DFT results

YRu2Zn3 (P6/mmm)
functional: DFT-r2SCAN
incompressibility: 137 GPa

tetragonal Ta2MoFe (P4/mmm, #123)
functional: DFT-r2SCAN
N(EF) with SOC: 0.64 per eV per atom

tetragonal SrPdZnGe2 (I-4m2, #119)
functional: DFT-r2SCAN
unscreened Drude ħω_p: 5.18 eV
unscreened plasma energy (minimum over polarisation directions): 4.90 eV
lowest plasmon energy: 13.64 eV
opaque-surface solar absorptance α_sol: 46 %
daylight transmittance of a 10 nm film: 35 %
spectral width of the hyperbolic regime: 0.00 eV

orthorhombic Ba2Nd2Fe4O11 (Cmmm, #65)
functional: DFT-r2SCAN
antiferromagnetic ordering temperature in the absence of 4f moments: 748 K
MFA critical temperature neglecting the 4f magnetic moments: 1080 K
Weiss constant θ without 4f-electron moments: -1050 K
energy span of the magnon dispersion: 129 meV
maximum spin wave speed c_max: 44 km s⁻¹

monoclinic Y5NpN6 (C2/m, #12)
functional: DFT-r2SCAN
V/N: 14.7 Å^3/atom

tetragonal ordered HgBr0.5Cl0.5 (I4mm, #107)
functional: DFT-HSE06
calculated E_gap: 2.99 eV

monoclinic Pd5Zn2 (C2/c, #15)
functional: DFT-r2SCAN
average Bader volume of Pd: 15.8 Å3
average Bader volume of Zn: 11.1 Å3

orthorhombic TiV4Ir5 (Pmma, #51)
functional: DFT-r2SCAN
orbital-resolved DOS at EF for Ti 3d (eV⁻¹ per Ti atom): 0.30
orbital-resolved DOS at EF for V 3d (eV⁻¹ per V atom): 0.80
orbital-resolved DOS at EF for Ir 5d (eV⁻¹ per Ir atom): 0.23

Ti4InGaN2 (P-6m2)
functional: DFT-r2SCAN
incompressibility: 163 GPa

Ca2GeTe3 (Immm)
functional: r²SCAN+rVV10
shear modulus G: 29.1 GPa
Young's modulus: 71.8 GPa
Poisson's ratio ν: 0.23
density ρ: 4.89 g/cm3
bulk modulus B: 45.0 GPa
universal elastic anisotropy index: 1.2

tetragonal gallium orthoniobate (GaNbO4) (I4_1md, #109)
functional: r²SCAN shifted to the HSE06 gap
direct absorption edge (α = 1 μm⁻¹): 4.28 eV
calculated energy difference ΔE (absorption onset minus band gap): 0.83 eV
direct absorption edge (α = 10 μm⁻¹): 4.94 eV
α_direct at λ = 589 nm: 0.00 per μm
theoretical maximum power conversion efficiency of a 0.5 μm thick solar cell from direct absorption: 0.0 %

CaCu2S2 (Pnma)
functional: DFT-r2SCAN
minimum copper–sulfur bond distance d_min: 2.31 Å
minimum calcium–sulfur bond distance d_min: 2.85 Å